DFT results

Compound; Space group; Case; Method; Remark; Result
Ru (ruthenium); P63/mmc; Br interstitial migration, in the slowest direction, along [001]; PBEsol + harmonic transition-state theory on rescaled r2SCAN geometries and vibrations; "not checked against measurements; the small cell strains the interstitial, raising its energy; the small cell strains the saddle, raising its energy; most of the impurity would be trapped at vacancies, so a measured diffusivity would be lower"; "common logarithm of the diffusion constant in m² s⁻¹ at 100 °C -19.1; common logarithm of the diffusion constant in m² s⁻¹ at 400 °C -13.3; common logarithm of the diffusion constant in m² s⁻¹ at 800 °C -10.6; diffusion activation energy Q (from the slope of the Arrhenius plot at 400 °C) 0.96 eV; base-10 logarithm of the Arrhenius prefactor for diffusion in m²/s at 400 °C -6.1"
gas-phase dissociative ionization e⁻ + HtBu-amd → (CH3)3CNHC(CH2)NC(CH3)3⁺ (rearranged) + H + 2 e⁻; -; parent molecule: N,N'-di-tert-butylacetamidine; PBE0-D3(BJ)//ωB97X-D3(BJ); -; thermochemical onset at 0 K 9.64 eV